Relaxed structures from a DFT study of B on Be's site in BeO (P63mc)

They can include metastable forms and reference structures, such as a clean host or a free molecule. Learned potentials proposed many of the starting structures, and made any amorphous part.

A periodic cell (BBe111O112, charge -2, net moment 1 μB), relaxed in HSE06:
224
Lattice="-1.3454 -11.6513 4.3706 -9.4176 -6.9908 -4.3706 9.4176 2.3303 -8.7411" pbc="T T T"
O -1.35 -5.437 -11.461
O 1.339 -5.438 -11.452
O 2.678 -3.114 -11.454
O -0.007 -7.76 -11.444
Be -0.009 -6.212 -10.913
Be 1.339 -3.891 -10.911
O -1.326 -13.203 -9.284
O 0.001 -10.879 -9.294
O -1.354 -8.551 -9.287
O 1.355 -8.55 -9.286
O -2.704 -6.215 -9.294
O -0.007 -6.221 -9.271
O 2.687 -6.21 -9.267
O 1.341 -3.902 -9.257
O 4.032 -3.889 -9.267
O 5.391 -1.577 -9.273
Be 1.349 -10.108 -8.753
Be -1.364 -5.441 -8.752
Be -1.338 -14.756 -8.741
Be 0.004 -12.425 -8.742
Be -1.341 -10.102 -8.739
Be -2.692 -7.764 -8.739
Be 0 -7.793 -8.738
Be 2.7 -7.768 -8.728
Be 1.334 -5.458 -8.705
Be 4.039 -5.442 -8.734
Be 0 -3.125 -8.724
Be 2.683 -3.125 -8.719
Be 5.385 -3.117 -8.737
Be 4.046 -0.799 -8.74
Be 6.728 -0.781 -8.741
O -1.341 -14.765 -7.085
O -2.668 -12.44 -7.091
O 0.005 -12.448 -7.093
O 2.688 -12.446 -7.094
O -4.019 -10.091 -7.084
O -1.341 -10.132 -7.113
O 1.351 -10.149 -7.138
O 4.035 -10.111 -7.104
O -2.708 -7.757 -7.11
O 0.003 -7.828 -7.132
O 2.719 -7.758 -7.115
O 5.404 -7.758 -7.108
O -5.383 -7.745 -7.095
O 1.317 -5.476 -7.053
O -4.062 -5.426 -7.106
O -1.392 -5.432 -7.133
O 4.053 -5.43 -7.098
O 6.74 -5.432 -7.103
O 0.001 -3.13 -7.069
O 2.68 -3.131 -7.065
O 5.383 -3.109 -7.087
O 8.072 -3.103 -7.095
O 4.03 -0.79 -7.085
O 6.72 -0.779 -7.091
Be -2.698 -15.535 -6.56
Be -4.008 -13.213 -6.552
Be 0.006 -10.881 -6.56
Be 2.692 -10.883 -6.551
Be 1.378 -8.588 -6.558
Be -0.086 -6.305 -6.58
Be -5.393 -6.2 -6.562
Be -2.722 -6.219 -6.556
Be 5.394 -6.218 -6.559
Be -1.354 -3.905 -6.555
Be 6.731 -3.884 -6.559
Be 2.685 -1.567 -6.55
Be 5.377 -1.555 -6.553
Be 8.064 -1.553 -6.553
Be 6.71 0.782 -6.569
Be -1.335 -13.214 -6.549
Be 1.345 -13.213 -6.549
Be -5.36 -10.864 -6.542
Be -2.675 -10.882 -6.545
Be -1.35 -8.567 -6.501
Be -4.032 -8.537 -6.549
Be 4.043 -8.546 -6.51
Be 2.706 -6.224 -6.529
Be 1.334 -3.942 -6.499
Be 4.04 -3.892 -6.54
O -0.479 -6.43 -5.079
O -1.56 -8.69 -4.967
O 1.554 -8.733 -5.044
O 4.195 -8.615 -4.95
O -5.386 -15.539 -4.915
O -2.692 -15.539 -4.908
O -4.03 -13.225 -4.893
O -1.34 -13.23 -4.896
O 1.346 -13.232 -4.896
O -5.388 -10.877 -4.889
O -2.721 -10.941 -4.902
O 0 -10.909 -4.917
O 2.725 -10.95 -4.911
O 5.406 -10.905 -4.906
O -4.108 -8.552 -4.907
O -6.742 -8.527 -4.894
O 6.775 -8.543 -4.909
O -5.43 -6.204 -4.907
O -2.838 -6.207 -4.912
O 5.438 -6.211 -4.913
O 2.827 -6.14 -4.921
O -1.366 -3.892 -4.902
O 4.062 -3.866 -4.89
O 6.734 -3.884 -4.911
O 2.687 -1.557 -4.901
O 5.379 -1.549 -4.906
O -6.691 -13.209 -4.836
O 1.349 -3.925 -4.843
Be -5.392 -17.085 -4.387
Be -6.725 -14.765 -4.371
Be -4.044 -14.771 -4.374
Be -2.689 -12.452 -4.363
Be 0.002 -12.434 -4.372
Be -4.031 -10.102 -4.378
Be -1.358 -10.096 -4.397
Be 1.374 -10.104 -4.41
Be 4.039 -10.073 -4.403
Be 6.722 -10.091 -4.377
Be -8.081 -7.759 -4.364
Be -5.402 -7.759 -4.367
Be -2.706 -7.8 -4.412
Be 5.382 -7.789 -4.391
Be -1.478 -5.457 -4.386
Be -4.099 -5.433 -4.365
Be 4.111 -5.441 -4.363
Be 6.751 -5.44 -4.372
Be 2.699 -3.111 -4.352
Be 5.395 -3.099 -4.363
Be 1.342 -0.78 -4.371
Be 4.034 -0.771 -4.375
Be -5.36 -12.427 -4.345
Be -6.715 -10.075 -4.34
Be 2.146 -7.504 -4.29
Be 0.005 -3.15 -4.344
B 0.383 -6.869 -4.05
Be 1.531 -5.471 -4.107
O -8.083 -17.079 -2.73
O -6.732 -14.76 -2.717
O -4.044 -14.761 -2.717
O -8.067 -12.42 -2.715
O -5.367 -12.423 -2.703
O -2.683 -12.442 -2.708
O -0.001 -12.439 -2.715
O -6.715 -10.087 -2.699
O -4.029 -10.097 -2.72
O -1.344 -10.1 -2.724
O 1.339 -10.088 -2.728
O 4.026 -10.097 -2.729
O -5.393 -7.762 -2.712
O -2.712 -7.755 -2.733
O 5.389 -7.767 -2.72
O -0.025 -7.694 -2.739
O 2.67 -7.726 -2.68
O -4.064 -5.435 -2.711
O -1.397 -5.393 -2.708
O 4.099 -5.425 -2.696
O -2.7 -3.099 -2.718
O 0.007 -3.095 -2.691
O 2.729 -3.049 -2.699
O 1.344 -0.764 -2.717
O 1.537 -5.275 -2.483
Be -1.352 -8.516 -2.262
Be 0.064 -6.09 -2.257
Be -8.078 -15.528 -2.193
Be -5.389 -15.536 -2.186
Be -9.416 -13.2 -2.196
Be -6.722 -13.203 -2.189
Be -4.028 -13.21 -2.177
Be -1.34 -13.223 -2.174
Be -8.068 -10.87 -2.18
Be -5.368 -10.869 -2.174
Be -2.678 -10.874 -2.193
Be 0 -10.865 -2.206
Be 2.68 -10.865 -2.206
Be -6.73 -8.538 -2.168
Be -4.034 -8.539 -2.195
Be 1.332 -8.517 -2.213
Be 4.013 -8.53 -2.236
Be -5.393 -6.214 -2.174
Be -2.702 -6.209 -2.188
Be -4.041 -3.887 -2.182
Be -1.356 -3.868 -2.175
Be -0.005 -1.542 -2.179
Be 2.704 -1.52 -2.178
Be 2.766 -6.192 -2.097
Be 1.399 -3.784 -2.097
O -1.34 -8.534 -0.564
O -9.419 -17.859 -0.536
O -8.077 -15.531 -0.539
O -5.399 -15.526 -0.534
O -6.72 -13.208 -0.548
O -4.031 -13.207 -0.531
O -1.341 -13.224 -0.523
O -5.37 -10.875 -0.537
O -2.683 -10.878 -0.541
O -0.002 -10.878 -0.542
O 2.68 -10.873 -0.546
O -4.033 -8.544 -0.543
O 1.335 -8.537 -0.543
O -2.691 -6.216 -0.534
O 0.013 -6.181 -0.532
O -1.339 -3.878 -0.523
O 1.352 -3.826 -0.462
O 0.001 -1.543 -0.527
Be -8.092 -17.083 0.003
Be -6.732 -14.753 0
Be -4.044 -14.758 0.003
Be -5.38 -12.427 0.006
Be -2.685 -12.432 0.002
Be -4.028 -10.098 0.002
Be -1.341 -10.086 -0.022
Be 1.336 -10.09 -0.017
Be -2.682 -7.769 -0.017
Be -0.001 -7.743 -0.031
Be -1.336 -5.434 -0.01
Be 1.357 -5.417 0
Be -0.006 -3.088 0.025
O -1.339 -10.088 1.636
O 0.001 -7.759 1.636
O -2.689 -12.423 1.651
Be -4.044 -13.198 2.192
Be -2.689 -10.865 2.186
Be -0.005 -10.864 2.179
Be -1.338 -8.538 2.174

A periodic cell (BBe111O112, charge -1), relaxed in HSE06:
224
Lattice="-1.3454 -11.6513 4.3706 -9.4176 -6.9908 -4.3706 9.4176 2.3303 -8.7411" pbc="T T T"
O -0.002 -7.765 -11.457
O -1.345 -5.437 -11.461
O 1.344 -5.438 -11.459
O 2.69 -3.108 -11.461
Be -0.002 -6.213 -10.924
Be 1.347 -3.887 -10.922
O -1.331 -13.205 -9.28
O 0.004 -10.878 -9.282
O -1.35 -8.548 -9.287
O 1.345 -8.546 -9.277
O -2.689 -6.215 -9.28
O -0.001 -6.216 -9.278
O 2.694 -6.215 -9.272
O 1.349 -3.891 -9.272
O 4.039 -3.879 -9.283
O 5.378 -1.547 -9.278
Be 4.049 -5.434 -8.753
Be -1.349 -14.759 -8.743
Be 0.005 -12.429 -8.741
Be -1.344 -10.1 -8.742
Be 1.345 -10.099 -8.74
Be -2.692 -7.766 -8.742
Be -0.011 -7.775 -8.745
Be 2.688 -7.769 -8.728
Be -4.034 -5.443 -8.735
Be -1.346 -5.442 -8.74
Be 1.345 -5.444 -8.728
Be 0.004 -3.119 -8.729
Be 2.691 -3.112 -8.734
Be 5.383 -3.103 -8.747
Be 6.722 -0.768 -8.745
O -1.34 -14.763 -7.09
O -2.682 -12.436 -7.091
O 0.002 -12.438 -7.092
O 2.689 -12.428 -7.087
O -4.032 -10.095 -7.09
O -1.349 -10.122 -7.111
O 1.338 -10.105 -7.096
O 4.03 -10.096 -7.085
O -5.39 -7.762 -7.094
O -2.713 -7.762 -7.11
O -0.026 -7.784 -7.119
O 2.674 -7.768 -7.084
O 5.378 -7.762 -7.091
O 1.339 -5.455 -7.083
O -4.044 -5.438 -7.087
O -1.354 -5.444 -7.094
O 4.065 -5.423 -7.123
O 6.742 -5.435 -7.107
O 0.001 -3.119 -7.082
O 2.694 -3.115 -7.087
O 5.39 -3.1 -7.099
O 8.077 -3.106 -7.095
O 4.033 -0.775 -7.092
O 6.727 -0.775 -7.095
Be -2.685 -15.535 -6.555
Be -4.027 -13.209 -6.552
Be -1.343 -13.211 -6.553
Be 1.344 -13.207 -6.552
Be -5.377 -10.869 -6.553
Be -2.69 -10.882 -6.551
Be -0.012 -10.88 -6.555
Be -4.042 -8.543 -6.552
Be 1.299 -8.546 -6.569
Be -0.023 -6.256 -6.568
Be -5.386 -6.216 -6.555
Be -2.699 -6.226 -6.554
Be 2.724 -6.197 -6.573
Be 5.394 -6.209 -6.562
Be 4.046 -3.878 -6.558
Be 6.732 -3.883 -6.562
Be 2.688 -1.561 -6.552
Be 8.07 -1.553 -6.558
Be 5.381 -1.549 -6.56
Be 6.725 0.777 -6.559
Be 2.682 -10.867 -6.55
Be -1.377 -8.565 -6.517
Be 4.016 -8.533 -6.515
Be -1.34 -3.898 -6.545
Be 1.347 -3.91 -6.512
O -1.522 -8.649 -4.966
O 2.857 -6.12 -4.979
O -5.366 -15.546 -4.88
O -2.685 -15.542 -4.901
O -6.716 -13.201 -4.865
O -4.039 -13.222 -4.895
O -1.348 -13.224 -4.901
O 1.343 -13.211 -4.903
O -5.392 -10.88 -4.898
O -2.724 -10.924 -4.906
O -0.024 -10.908 -4.909
O 2.667 -10.862 -4.902
O 5.373 -10.872 -4.904
O -4.093 -8.551 -4.907
O 1.206 -8.588 -4.939
O -6.744 -8.54 -4.902
O 4.037 -8.539 -4.897
O 6.73 -8.542 -4.907
O -0.106 -6.315 -4.938
O -5.397 -6.212 -4.904
O -2.728 -6.221 -4.908
O 5.428 -6.204 -4.911
O -1.344 -3.911 -4.898
O 1.351 -3.888 -4.894
O 4.068 -3.851 -4.908
O 6.735 -3.882 -4.914
O 2.69 -1.552 -4.905
O 5.383 -1.544 -4.913
Be -6.714 -14.761 -4.36
Be -4.029 -14.768 -4.357
Be -5.372 -12.427 -4.355
Be -2.696 -12.445 -4.366
Be -0.011 -12.438 -4.369
Be 2.683 -12.418 -4.372
Be -6.728 -10.092 -4.362
Be -4.042 -10.103 -4.379
Be -1.378 -10.087 -4.403
Be 1.292 -10.102 -4.372
Be 4.015 -10.059 -4.373
Be 6.716 -10.092 -4.373
Be -8.081 -7.766 -4.37
Be -5.398 -7.769 -4.37
Be -2.695 -7.804 -4.404
Be 5.358 -7.769 -4.377
Be -1.373 -5.483 -4.371
Be -4.046 -5.444 -4.372
Be 4.109 -5.397 -4.38
Be 6.747 -5.437 -4.371
Be -2.683 -3.118 -4.368
Be 0.025 -3.144 -4.369
Be 2.678 -3.127 -4.375
Be 5.394 -3.091 -4.371
Be 1.343 -0.785 -4.374
Be 4.032 -0.779 -4.373
Be 2.49 -7.536 -4.246
B 0.655 -7.391 -4.17
Be 1.447 -5.728 -4.246
O 0.047 -7.742 -2.787
O -8.077 -17.087 -2.72
O -6.724 -14.76 -2.71
O -4.032 -14.764 -2.706
O -8.07 -12.426 -2.713
O -5.375 -12.428 -2.706
O -2.689 -12.438 -2.712
O -0.001 -12.434 -2.716
O -6.724 -10.096 -2.711
O -4.035 -10.1 -2.721
O -1.346 -10.104 -2.728
O 1.344 -10.088 -2.716
O 4.039 -10.101 -2.713
O -5.385 -7.766 -2.716
O -2.692 -7.766 -2.731
O 5.399 -7.769 -2.713
O -4.036 -5.436 -2.719
O -1.335 -5.443 -2.716
O 4.057 -5.429 -2.71
O -2.69 -3.108 -2.717
O 0 -3.101 -2.709
O 2.7 -3.093 -2.712
O 1.34 -0.773 -2.72
O 2.753 -7.769 -2.622
O 1.377 -5.384 -2.622
Be -1.341 -8.545 -2.266
Be -8.07 -15.536 -2.184
Be -5.379 -15.54 -2.179
Be -9.415 -13.204 -2.186
Be -6.723 -13.204 -2.179
Be -4.03 -13.21 -2.174
Be -1.344 -13.218 -2.177
Be -8.071 -10.872 -2.181
Be -5.377 -10.872 -2.178
Be -2.687 -10.877 -2.191
Be -0.005 -10.874 -2.192
Be 2.692 -10.872 -2.189
Be 4.068 -8.551 -2.168
Be -6.727 -8.544 -2.179
Be -4.03 -8.545 -2.196
Be 1.391 -8.541 -2.162
Be -5.381 -6.213 -2.187
Be -2.687 -6.22 -2.195
Be 0.028 -6.178 -2.162
Be -4.037 -3.882 -2.186
Be -1.341 -3.882 -2.188
Be 1.356 -3.854 -2.168
Be -0.007 -1.551 -2.186
Be 2.689 -1.549 -2.187
Be 2.715 -6.202 -2.132
O -1.328 -8.537 -0.573
O -9.422 -17.864 -0.537
O -8.07 -15.535 -0.534
O -5.383 -15.536 -0.529
O -6.725 -13.205 -0.531
O -4.034 -13.21 -0.526
O -1.348 -13.213 -0.529
O -5.381 -10.874 -0.529
O -2.69 -10.875 -0.536
O 0 -10.876 -0.537
O 2.689 -10.873 -0.535
O -4.026 -8.546 -0.546
O 1.348 -8.544 -0.525
O -2.688 -6.211 -0.542
O 0.003 -6.214 -0.526
O -1.347 -3.882 -0.534
O 1.343 -3.867 -0.509
O -0.009 -1.549 -0.532
Be -8.078 -17.088 0
Be -6.725 -14.758 0.004
Be -5.38 -12.427 0.011
Be -2.687 -12.433 0.002
Be -4.036 -10.097 0.003
Be -1.343 -10.092 -0.018
Be 1.344 -10.103 0
Be -2.678 -7.768 -0.021
Be 0.001 -7.768 -0.002
Be -1.347 -5.434 -0.002
Be 1.351 -5.427 0.009
Be -0.004 -3.1 0.006
O -1.347 -10.092 1.641
O 0.004 -7.767 1.647
O -2.696 -12.424 1.652
Be -4.044 -13.199 2.19
Be -2.698 -10.869 2.185
Be -0.006 -10.873 2.181
Be -1.341 -8.543 2.18

A periodic cell (BBe111O112, charge +1), relaxed in HSE06:
224
Lattice="-1.3454 -11.6513 4.3706 -9.4176 -6.9908 -4.3706 9.4176 2.3303 -8.7411" pbc="T T T"
O 0 -7.768 -11.461
O -1.346 -5.437 -11.461
O 1.347 -5.437 -11.461
O 2.69 -3.105 -11.46
Be 0.001 -6.212 -10.933
Be 1.345 -3.883 -10.927
O -1.345 -13.204 -9.277
O 0 -10.874 -9.274
O -1.347 -8.546 -9.279
O 1.347 -8.546 -9.279
O -2.69 -6.215 -9.271
O 0 -6.213 -9.278
O 2.691 -6.215 -9.272
O 1.345 -3.886 -9.272
O 4.036 -3.884 -9.274
O 5.377 -1.547 -9.275
Be 0 -7.768 -8.773
Be -1.347 -14.758 -8.742
Be 0 -12.43 -8.743
Be -1.345 -10.099 -8.747
Be 1.346 -10.099 -8.747
Be -2.691 -7.768 -8.746
Be 2.692 -7.769 -8.747
Be -4.036 -5.437 -8.741
Be -1.345 -5.437 -8.746
Be 1.346 -5.437 -8.747
Be 4.036 -5.436 -8.741
Be 0 -3.109 -8.741
Be 2.69 -3.109 -8.74
Be 5.377 -3.103 -8.739
Be 6.724 -0.774 -8.74
O -1.346 -14.757 -7.089
O -2.688 -12.423 -7.087
O 0 -12.424 -7.089
O 2.688 -12.423 -7.087
O -4.033 -10.096 -7.088
O -1.341 -10.086 -7.079
O 1.342 -10.086 -7.079
O 4.034 -10.097 -7.089
O -5.376 -7.768 -7.088
O -2.678 -7.77 -7.079
O 0 -7.768 -7.114
O 2.678 -7.771 -7.079
O 5.376 -7.769 -7.088
O -4.033 -5.439 -7.089
O -1.337 -5.447 -7.078
O 1.337 -5.447 -7.078
O 4.033 -5.44 -7.088
O 6.728 -5.439 -7.095
O 0 -3.111 -7.087
O 2.687 -3.112 -7.086
O 5.381 -3.107 -7.089
O 8.074 -3.11 -7.096
O 4.034 -0.776 -7.089
O 6.726 -0.777 -7.09
Be -2.689 -15.535 -6.556
Be -4.032 -13.203 -6.554
Be -1.345 -13.205 -6.556
Be 1.345 -13.205 -6.556
Be -5.378 -10.872 -6.554
Be -2.69 -10.871 -6.557
Be 0 -10.879 -6.559
Be 2.691 -10.871 -6.557
Be -4.033 -8.545 -6.557
Be -1.33 -8.536 -6.596
Be 1.33 -8.536 -6.596
Be 4.034 -8.547 -6.557
Be -5.382 -6.214 -6.557
Be -2.694 -6.212 -6.558
Be 0 -6.232 -6.596
Be 2.694 -6.213 -6.559
Be 5.383 -6.215 -6.557
Be -1.343 -3.886 -6.557
Be 1.343 -3.886 -6.557
Be 4.037 -3.884 -6.556
Be 6.728 -3.885 -6.558
Be 2.691 -1.558 -6.553
Be 5.382 -1.555 -6.556
Be 8.071 -1.555 -6.563
Be 6.73 0.776 -6.556
O -5.382 -15.534 -4.905
O -2.691 -15.536 -4.902
O -6.724 -13.203 -4.906
O -4.031 -13.2 -4.903
O -1.345 -13.204 -4.903
O 1.345 -13.204 -4.903
O -5.373 -10.871 -4.903
O -2.673 -10.853 -4.901
O 0 -10.876 -4.9
O 2.673 -10.852 -4.901
O 5.375 -10.871 -4.904
O -6.72 -8.544 -4.905
O -4.008 -8.54 -4.902
O -1.228 -8.477 -4.864
O 1.229 -8.477 -4.864
O 4.009 -8.54 -4.902
O 6.721 -8.543 -4.905
O 0 -6.349 -4.864
O -5.381 -6.214 -4.905
O -2.692 -6.213 -4.9
O 2.692 -6.214 -4.9
O 5.382 -6.214 -4.904
O -1.335 -3.91 -4.902
O 1.335 -3.91 -4.901
O 4.036 -3.885 -4.903
O 6.729 -3.883 -4.904
O 2.689 -1.56 -4.903
O 5.382 -1.552 -4.902
Be -6.725 -14.756 -4.372
Be -4.034 -14.757 -4.369
Be -5.376 -12.425 -4.367
Be -2.687 -12.427 -4.369
Be 0 -12.442 -4.367
Be 2.687 -12.427 -4.369
Be -6.723 -10.097 -4.37
Be -4.031 -10.095 -4.365
Be -1.327 -10.124 -4.353
Be 1.328 -10.124 -4.353
Be 4.033 -10.096 -4.366
Be 6.725 -10.097 -4.371
Be -8.071 -7.766 -4.372
Be -5.38 -7.765 -4.37
B 0 -7.768 -4.367
Be 5.381 -7.765 -4.37
Be -2.704 -7.739 -4.353
Be 2.705 -7.739 -4.353
Be -4.049 -5.43 -4.368
Be -1.377 -5.44 -4.353
Be 1.377 -5.44 -4.353
Be 4.049 -5.431 -4.368
Be 6.73 -5.437 -4.371
Be -2.692 -3.11 -4.37
Be 0 -3.112 -4.365
Be 2.692 -3.111 -4.369
Be 5.383 -3.106 -4.371
Be 1.345 -0.783 -4.367
Be 4.036 -0.779 -4.369
O 0 -7.768 -2.856
O -8.072 -17.086 -2.725
O -6.728 -14.76 -2.725
O -4.033 -14.762 -2.717
O -8.074 -12.431 -2.726
O -5.38 -12.429 -2.718
O -2.689 -12.428 -2.719
O 0 -12.429 -2.717
O -6.725 -10.099 -2.72
O -4.034 -10.098 -2.717
O -1.343 -10.097 -2.721
O 1.343 -10.098 -2.721
O 4.035 -10.097 -2.717
O -5.379 -7.768 -2.72
O -2.689 -7.766 -2.721
O 2.69 -7.766 -2.721
O 5.38 -7.766 -2.719
O -4.037 -5.435 -2.718
O -1.346 -5.439 -2.722
O 1.347 -5.44 -2.722
O 4.037 -5.436 -2.718
O -2.69 -3.108 -2.72
O 0 -3.109 -2.718
O 2.691 -3.109 -2.72
O 1.347 -0.777 -2.719
Be -8.072 -15.535 -2.186
Be -5.382 -15.535 -2.186
Be -9.417 -13.206 -2.188
Be -6.727 -13.206 -2.188
Be -4.036 -13.207 -2.184
Be -1.346 -13.209 -2.182
Be -8.071 -10.876 -2.193
Be -5.383 -10.877 -2.184
Be -2.698 -10.882 -2.18
Be 0 -10.886 -2.174
Be 2.698 -10.882 -2.18
Be -1.375 -8.561 -2.192
Be 1.375 -8.561 -2.193
Be -6.728 -8.545 -2.187
Be -4.046 -8.548 -2.18
Be 4.046 -8.547 -2.181
Be -5.385 -6.213 -2.183
Be -2.701 -6.208 -2.175
Be 0 -6.18 -2.193
Be 2.701 -6.208 -2.175
Be -4.039 -3.879 -2.184
Be -1.348 -3.873 -2.181
Be 1.348 -3.874 -2.181
Be 0 -1.551 -2.183
Be 2.693 -1.552 -2.185
O -1.337 -8.539 -0.56
O 1.337 -8.539 -0.56
O 0 -6.224 -0.561
O -9.419 -17.865 -0.536
O -8.073 -15.534 -0.536
O -5.382 -15.535 -0.534
O -6.728 -13.204 -0.534
O -4.033 -13.21 -0.533
O -1.345 -13.214 -0.532
O -5.382 -10.875 -0.531
O -2.689 -10.875 -0.534
O -0.001 -10.878 -0.535
O 2.689 -10.874 -0.534
O -4.034 -8.544 -0.534
O -2.693 -6.212 -0.536
O -1.346 -3.884 -0.535
O 1.347 -3.885 -0.535
O 0 -1.553 -0.534
Be -8.076 -17.088 0
Be -6.729 -14.757 0
Be -5.381 -12.43 -0.001
Be -2.69 -12.431 0.003
Be -4.037 -10.099 0.002
Be -1.345 -10.1 -0.001
Be 1.344 -10.1 -0.001
Be -2.692 -7.765 -0.002
Be 0 -7.768 -0.001
Be -1.348 -5.437 -0.003
Be 1.348 -5.437 -0.003
Be 0.001 -3.105 0
O -1.347 -10.095 1.646
O 0 -7.768 1.643
O -2.691 -12.428 1.652
Be -4.037 -13.203 2.186
Be -2.692 -10.874 2.185
Be -0.001 -10.874 2.184
Be -1.346 -8.545 2.185
